Simulation summary

crystal	space group	case	theory	wire-grid polarizer extinction ratio at 248 nm [dB]	wire-grid polarizer transmittance at 248 nm [%]
CrO$_4$Y	I4$_1$/a, #88	-	Meep, on r2SCAN+U with the gap of HSE06	13.0	63
As$_4$Ni$_4$Zr$_3$	Pm, #6	gap: HSE06, wavelength: 248, period: 100, width: 30, height: 150	Meep, on PBEsol	33.3	45
Hf$_3$N$_4$Y	R$\bar{3}$m, #166	-	Meep, on r2SCAN	16.2	58
ReTiW	Cmcm, #63	-	Meep, on r2SCAN	35.7	54
AsCu$_3$O$_4$	I$\bar{4}$2m, #121	-	Meep, on r2SCAN	9.5	61
MnPtAl	P63/mmc	-	Meep, on r2SCAN	24.9	44
AlGe$_2$U	P4/mmm, #123	-	Meep, on r2SCAN	31.0	48
RhAuBi4	C2/m	-	Meep, on r2SCAN+rVV10	22.1	50
double perovskite Ba2NiMoO6	Fm-3m	-	Meep, on r2SCAN+U with the gap of HSE06	44.6	35
quadruple perovskite Cu$_3$Fe$_4$NdO$_{12}$	-	gap: own, wavelength: 248, period: 100, width: 30, height: 150	Meep, on r2SCAN+U	12.9	37
Na3Cu2FeO6	C2/m	-	Meep, on r2SCAN+U with the gap of HSE06	14.0	42
MgPd$_{12}$Zr$_3$	P4/mmm, #123	-	Meep, on r2SCAN	25.2	50